clean β-Si3N4(10-10) surface, Si atom (in SiH3; bonded to 3 H, and to N of the surface) of reacted SiH4 (split into SiH3 (on N) and H (on Si)), adsorbate coverage of 0.76 per nm²
functional: r²SCAN ΔSCF on r²SCAN+rVV10 geometries
remark: not checked against measurements; other products may be lower
core-level Si 2p3/2 binding-energy shift (relative to Si bonded to 4 H in gaseous SiH4): -0.59 eV
initial-state part of the Si 2p3/2 shift (relative to Si bonded to 4 H in gaseous SiH4): 0.93 eV
final-state (screening) part of the Si 2p3/2 shift (relative to Si bonded to 4 H in gaseous SiH4): -1.52 eV

a-HfO2 with F coverage of 6.7 nm⁻², Si atom (bonded to 2 N and 2 C) of intact adsorbed SiMe2(NMe2)2, adsorbate coverage of 0.84 per nm²
functional: PBEsol ΔSCF on r²SCAN+rVV10 geometries
remark: not checked against measurements; one small patch, and a learned potential made the glass; the surface is metastable, as it has a lower form
core-level Si 2p3/2 binding-energy shift (relative to Si bonded to 2 N and 2 C in gaseous SiMe2(NMe2)2): 1.48 eV

clean (100) surface of silicon with p(2×2) ordering of buckled dimers, surface Si atom (bonded to 3 Si, and to Pt of the adsorbate; 0.2 Å below the adsorbate-free surface's top heavy atom) beside intact adsorbed Pt(MeCp)Me3, adsorbate coverage of 0.85 per nm²
functional: r²SCAN ΔSCF on r²SCAN+rVV10 geometries
remark: its lab check passed, but had no case like this; partly dissociated, with a bond stretched by over 18%; at best metastable, as a reacted form is lower
core-level Si 2p3/2 binding-energy shift (relative to the substrate's own line): 0.49 eV
initial-state part of the Si 2p3/2 shift (relative to the substrate's own line): 0.40 eV
final-state (screening) part of the Si 2p3/2 shift (relative to the substrate's own line): 0.09 eV

(-111)-oriented monoclinic ZrO2 after surface hydroxylation (4.5 × 10¹⁴ OH/cm² in bridging sites), Si atom (bonded to 3 H and Si) of intact adsorbed Si2H6, adsorbate coverage of 0.75 per nm²
functional: r²SCAN ΔSCF on r²SCAN+rVV10 geometries
remark: not checked against measurements; a bond of the surface opens
core-level Si 2p3/2 binding-energy shift (relative to Si bonded to 3 H and Si in gaseous Si2H6): -2.38 eV
initial-state part of the Si 2p3/2 shift (relative to Si bonded to 3 H and Si in gaseous Si2H6): -0.84 eV
final-state (screening) part of the Si 2p3/2 shift (relative to Si bonded to 3 H and Si in gaseous Si2H6): -1.54 eV